Simulation summary

[r2SCAN+rVV10] NaAcS2 (#166): hole effective mass in the lightest direction = 1.25 mₑ, largest principal effective mass of holes = 2.12 mₑ, splitting between the spin-up and spin-down valence band maxima = 0.00 eV, separation ΔE between the top valence band and the next lower band at the hole band edge = 0.21 eV
[r2SCAN+rVV10] BeGa2Se4 (#82): hole effective mass in the lightest direction = 0.57 mₑ, largest principal effective mass of holes = 0.75 mₑ, splitting between the spin-up and spin-down valence band maxima = 0.00 eV, separation ΔE between the top valence band and the next lower band at the hole band edge = 0.00 eV
[r²SCAN] 2H-SiC (P63mc): hole effective mass in the lightest direction = 1.12 mₑ, largest principal effective mass of holes = 1.42 mₑ, splitting between the spin-up and spin-down valence band maxima = 0.00 eV, separation ΔE between the top valence band and the next lower band at the hole band edge = 0.00 eV; vs measured: SiC (6H, P63mc): hole mass 1 m_e (single overall value)
[r2SCAN+rVV10] digallium trisulfide (#36): hole effective mass in the lightest direction = 0.60 mₑ, splitting between the spin-up and spin-down valence band maxima = 0.00 eV, separation ΔE between the top valence band and the next lower band at the hole band edge = 0.15 eV
[r2SCAN+rVV10] AsS3 (#199): hole effective mass in the lightest direction = 2.87 mₑ, largest principal effective mass of holes = 2.87 mₑ, splitting between the spin-up and spin-down valence band maxima = 0.00 eV, separation ΔE between the top valence band and the next lower band at the hole band edge = 0.02 eV
[r²SCAN] w-boron nitride (#186): hole effective mass in the lightest direction = 0.81 mₑ, largest principal effective mass of holes = 1.26 mₑ, splitting between the spin-up and spin-down valence band maxima = 0.00 eV, separation ΔE between the top valence band and the next lower band at the hole band edge = 0.00 eV
[r2SCAN+rVV10] NaGaSe2 (#33): hole effective mass in the lightest direction = 0.66 mₑ, largest principal effective mass of holes = 2.74 mₑ, splitting between the spin-up and spin-down valence band maxima = 0.00 eV, separation ΔE between the top valence band and the next lower band at the hole band edge = 0.06 eV
[r2SCAN+U+rVV10] CaMg7Ni2O10 (#12): hole effective mass in the lightest direction = 2.29 mₑ, largest principal effective mass of holes = 4.21 mₑ, splitting between the spin-up and spin-down valence band maxima = 0.00 eV, separation ΔE between the top valence band and the next lower band at the hole band edge = 0.14 eV
[r²SCAN] magnesium hexafluorostannate (#148): hole effective mass in the lightest direction = 10.35 mₑ, largest principal effective mass of holes = 13.14 mₑ, splitting between the spin-up and spin-down valence band maxima = 0.00 eV, separation ΔE between the top valence band and the next lower band at the hole band edge = 0.04 eV